Crystal, Space group, System, Theory, Remark, E_form [eV]
lutetium aluminum niobium oxide Lu4AlNbO10, "Cc, monoclinic", "neutral O vacancy (VO) (site 4 of 10), 32-atom cell, from the pure elements", GGA-PBE, -, 5.9
ordered AlP0.5As0.5, "P3m1, trigonal", "neutral P vacancy (VP), 36-atom cell, from the pure elements", LDA, doubtful: it includes the strain energy of another functional's geometry, 4.3
AlN, -, "neutral Al vacancy in a sheet, 32-atom cell, N-rich", PBE+D3(BJ), doubtful: it includes the strain energy of another functional's geometry, 7.8
ordered Sn0.125Ge0.75Si0.125, "P3m1, trigonal", "neutral Ge self-interstitial (Ge_i), 32-atom cell, from the pure elements", GGA-PBEsol, -, 2.1
CaH12O6Br2, "P321, trigonal", "neutral Br vacancy (VBr), 42-atom cell, from the pure elements", MACE-MPA-0 (machine-learned potential), -, 2.0
AlGaNP, "P3m1, trigonal", "neutral Al antisite on the Ga site (AlGa), 36-atom cell, from the pure elements", GGA-PBE, -, -1.2
BiTeCl, "P63mc, hexagonal", "neutral Bi antisite on the Te site (BiTe), under -1% of biaxial strain in the (0001) plane (on the ordered crystal's own axes), 24-atom cell, from the pure elements", PBE+D3(BJ), -, 1.4
stannite-type HgCu2SiTe4, -, "neutral Si antisite on the Cu site (SiCu), 32-atom cell, from the pure elements", GGA-PBE, -, 2.3
Al6GaPAs6, "P1, triclinic", "neutral Al vacancy (VAl) (site 2 of 6), 28-atom cell, from the pure elements", r2SCAN+D3(BJ), doubtful: it includes the strain energy of another functional's geometry, 4.9
lanthanum yttrium niobium oxide LaYNb2O8, "C2, monoclinic", "neutral O vacancy (VO) (site 1 of 4), 24-atom cell, from the pure elements", r²SCAN, -, 6.1
ordered CdS0.6Se0.4, "Cm, monoclinic", "neutral Cd antisite on the Se site (CdSe) (site 1 of 2), 30-atom cell, from the pure elements", PET-OMat-S+D3(BJ) (machine-learned potential), -, 3.5
hexagonal WC, -, "neutral C vacancy (VC), under -3% of biaxial strain in the (0001) plane, 36-atom cell, C-rich", GGA-PBE, -, 2.4
spinel Sn3N4, Fd-3m, "neutral Sn vacancy (6-fold site), 28-atom cell, Sn-rich", GGA-PBEsol, -, 7.9
GaIn2P2As, "P3m1, trigonal", "neutral In vacancy (VIn) (next to 3 As and 1 P), 24-atom cell, from the pure elements", GGA-PBEsol, doubtful, 2.8
ordered Ga0.4Al0.6P, "Cm, monoclinic", "neutral Ga vacancy (VGa) (site 1 of 2), 30-atom cell, from the pure elements", GGA-PBEsol, doubtful, 4.7
NbWSe4, P-6m2, "neutral W vacancy, 24-atom cell, from the pure elements", r²SCAN, doubtful: it includes the strain energy of another functional's geometry, 4.7